{"formula": "zinc-blende GaN", "sg": "F-43m", "case": "-0.8% uniaxial strain along [110]", "xc": "r2SCAN", "electron effective mass [m_e]": 0.17, "measured": "unstrained GaN (zincblende, F-43m): electron mass = 0.15 m_e (band edge)"}
{"formula": "cubic Rb2SeBr6", "sg": "Fm-3m", "case": "in the Rb2SeCl6 lattice", "xc": "PBEsol", "bulk modulus [GPa]": 36}
{"formula": "orthorhombic TiNb3Ga4", "sg": "Pmm2", "xc": "r2SCAN", "volume [Å³/atom]": 16.4}
{"formula": "Hg6ZnCd5Se4Te8", "sg": "Fmm2", "case": "+3.6% shear strain between [100] and [010]", "xc": "PBEsol+D3(BJ)", "calculated band gap [eV]": 0.00}
{"formula": "trigonal Nb3Co8Pt", "sg": "P3m1", "xc": "PET-OMat-S (machine-learned potential)", "remark": "without LO-TO splitting", "highest zone-center phonon [cm-1]": 355}
{"formula": "tetragonal MoRu4Ge3", "sg": "I4/mmm", "xc": "PBEsol+SOC", "density of states within about 0.2 eV of the Fermi level [states/eV per atom]": 0.809, "largest spin moment on one atom [μB]": 1.011, "largest orbital moment on one atom, in size [μB]": 0.030}
{"formula": "Pb2SnZr3O9", "sg": "P4/mmm", "xc": "r2SCAN+rVV10", "remark": "doubtful", "electron effective mass [m_e]": 0.28}
{"formula": "BeIn2SiN4", "sg": "I-42m", "xc": "PET-OMat-S (machine-learned potential)", "formation energy [eV/atom]": -0.44}